{"formula": "RhPtCuAl", "sg": "F-43m", "case": "Ga substituting for Pt, 1 in 8", "xc": "DFT (LDA)", "electronic density of states near the Fermi level (within about 0.4 eV) [states/eV per atom]": 0.309}
{"formula": "Ga2AuRhSr", "sg": "P4/nmm", "case": "(110) surface plane, thickness t = 4.4 Å", "xc": "DFT-r2SCAN", "surface energy per unit area [J/m2]": 1.10}
{"formula": "TaN", "sg": "P63/mmc", "xc": "r²SCAN+D3(BJ)+SOC", "electronic density of states near the Fermi level (within about 0.4 eV) [states/eV per atom]": 0.159}
{"formula": "VTi2C", "sg": "P63/mmc", "case": "(11-20) surface plane, thickness t = 5.9 Å", "xc": "DFT-HSE06", "electronic density of states near the Fermi level (within about 0.2 eV) [states/eV per atom]": 0.350}
{"formula": "Hg2OS", "sg": "I-42d", "xc": "DFT-HSE06", "ΔH_f [eV per atom]": -0.15}
{"formula": "Fe5B2Ge", "sg": "I4/mcm", "xc": "DFT-PBEsol", "ΔH_f [eV per atom]": -0.29}
{"formula": "Bi2SnGa2", "sg": "I4/mmm", "case": "Ag substitutional on Bi (Ag_{Bi}), 1-in-10 replacement", "xc": "DFT-PBEsol", "electronic density of states near the Fermi level (within about 0.4 eV) [states/eV per atom]": 0.500}
{"formula": "NiCu3PdSc", "sg": "R3m", "xc": "DFT-r2SCAN", "mean atomic volume [Å3/atom]": 13.2}